Computed values

r2SCAN run on Au2Sn (space group No. 139) finished: formation energy = -0.05 eV/atom
r2SCAN run on NbS (niobium monosulfide) (space group No. 187), (10-10) plane strained biaxially by +2% finished: lowest zone-centre optic mode frequency (negative when imaginary) = 330.5 cm^-1
r2SCAN run on Ta4AsP3 (space group Cm) finished: volume = 16.1 Å³ per atom
r2SCAN run on SrZrO3 (strontium zirconate) (space group No. 62) finished: ε_∞ (isotropic average) = 4.246, mean long-wavelength refractive index = 2.061